At the r2SCAN+rVV10 level, a Si atom (in CH3ClSi; bonded to C and Cl, and to O and Ru of the surface) of reacted SiMeCl3 (split into CH3ClSi (on O and Ru) and 2 × Cl (on Ru)) on Ru(0001), with a quarter layer of O in hcp hollows (2×2) (coverage 0.99 per nm²) (remark: other products may be lower) shows a Si-C bond distance of 1.85 Å, a Si-Cl bond distance of 2.24 Å, a d(Si–O_surf) of 1.66 Å, a d(Si–Ru_surf) of 2.34 Å and a height along the surface normal, measured from the adsorbate-free slab's topmost heavy atom of 0.9 Å.
According to r2SCAN+rVV10, a Si atom (in a molecule with no bond to the surface; bonded to C and 3 Cl) of intact adsorbed Si(nPr)Cl3 on bare Cu(111) slab (adsorbed at an areal density of 1.14/nm²) (remark: at best metastable, as a reacted form is lower) has a Si-C bond distance of 1.84 Å, a min. Si-Cl bond distance of 2.04 Å, a longest Si-Cl bond distance of 2.06 Å and a height along the surface normal, measured from the adsorbate-free slab's topmost heavy atom of 3.8 Å.